Calculated properties

Ta2Ga2C in P-3m1; DFT-r2SCAN; net magnetic moment 0.00 μB/atom
La$_{4}$ON$_{3}$ in Pm-3m; DFT-r2SCAN; net magnetic moment 0.00 μB/atom
magnesium vanadium oxide Mg$_{3}$V$_{5}$O$_{8}$ in R-3m; r²SCAN+U; net magnetic moment 0.00 μB/atom
CaAg$_{7}$BeAl$_{7}$Te$_{16}$ in P2; HSEsol; net magnetic moment 0.00 μB/atom